DFT results

formula	symmetry	case	functional	remark	result
Ti2HfCN2	P-3m1	S at the N position (site 3 of 3), 1 of 16 replaced	r2SCAN meta-GGA	-	cell parameter a 3.121 Å; cell parameter along the c axis 15.22 Å; doped-site bond distance d_avg, averaged over the 6 nearest neighbours 2.419 Å; relative change in volume per atom 2.144 %
AgS2	Fmmm	Cu at the Ag position, 1 of 10 replaced	HSE06+D3(BJ)	-	electronic DOS in a window of about ±0.4 eV centered on the Fermi energy 0.109 states/eV per atom
Cd4Zn6TeS3Se6	Pm	-	HSE06 hybrid DFT	doubtful: it includes the strain energy of another functional's geometry	excess enthalpy over a mechanical mixture of R3m Cd2Zn3S2Se3 and R3m Cd2Zn3Te2Se3 -6.581 meV atom⁻¹
BaSr3Cu4O6	P1	-	DFT (PBEsol)	-	excess enthalpy over a mechanical mixture of C2/m Ba2Cu2O3 and C2/m Sr2Cu2O3 4.062 meV atom⁻¹
Y3O	R-3c	P at the O position, 1 of 8 replaced	r2SCAN meta-GGA	-	electronic DOS in a window of about ±0.4 eV centered on the Fermi energy 1.023 states/eV per atom
Hf4MoPd3	P4/mmm	-	PET-OMAD-S (machine-learned potential)	-	elastic stiffness coefficient c44 53.76 GPa; Poisson's ratio (Hill) 0.404; longitudinal sound velocity vl (polycrystalline) 3.791 km s⁻¹; aggregate shear-wave velocity VS 1.524 km s⁻¹; Debye characteristic temperature from elastic data 197.0 K
ScGaAlN3	Cmc2_1	neutral Sc self-interstitial, 24 atoms per supercell, pure elements as reference	DFT (PBEsol)	-	E_f 3.95 eV
MoNiB2	Pnma	neutral Ni-on-Mo antisite, 32-atom cell	r2SCAN+rVV10	-	electronic DOS in a window of about ±0.4 eV centered on the Fermi energy 0.341 states/eV per atom
MgTaGe	P4/nmm	(100) surface, 11.9 Å film	r2SCAN+SOC	-	work function Φ 4.27 eV
Au6Mg5Cu3	Amm2	-	DFT (PBEsol)	-	volume 16.3 Å³ per atom
CaRhAl5	P4/mmm	Zr at the Ca position, 1 of 4 replaced	TM	-	electronic DOS in a window of about ±0.4 eV centered on the Fermi energy 0.302 states/eV per atom
Fr3RbCu3Ag	Fmmm	-	r2SCAN meta-GGA	-	calculated density 5.324 g/cm^3; average nearest-neighbour interatomic distance 3.703 Å; cell parameter a 8.703 Å; b 12.33 Å; cell parameter along the c axis 24.48 Å; average distance from Ag to its 8 nearest neighbors 3.772 Å